DFT results

According to rev-vdW-DF2, the reaction MoCp(CO)2(NO)* → Mo(cyclo[CCHCHCHCH])(CO)2(NO)* + H* on Mo(110) (remark: it probably has a faster way to split) has a C-H distance in the transition state (breaking bond) of 1.59 Å, a magnitude of the transition state's imaginary frequency (rigid slab) of 842 cm-1, a net Bader charge on the adsorbate in the transition state of -3.00 e and a zero-point correction to the forward barrier of -0.19 eV.
At the RPBE level, one Nb atom adsorbed on the Ta-terminated side of a clean θ-TaN(0001) slab (remark: the same calculation in r2SCAN+rVV10 missed its lab check on barriers) shows a hopping diffusion barrier in the easiest direction of 0.124 eV.
According to LAK, the scandium nickel arsenide ScNi₄As₂ [P4₂/mnm] (r²SCAN geometry) has a ballistic conductance per area (across the (001) plane) of 0.592 ×10¹⁵ S/m², a ballistic conductance per area (across the (100) plane) of 0.341 ×10¹⁵ S/m², a ballistic conductance per area (across the (110) plane) of 0.359 ×10¹⁵ S/m², a ballistic conductance per area (across the (101) plane) of 0.549 ×10¹⁵ S/m² and a ballistic conductance per area (across the (111) plane) of 0.521 ×10¹⁵ S/m².
According to dielectric-dependent range-separated hybrid r2SCAN, Ir substituting for Pt in free-standing monolayer 1T-PtS₂ has a most stable charge with Fermi level in mid gap of -1 e, a highest stable charge of 1 e and a lowest stable charge of -1 e.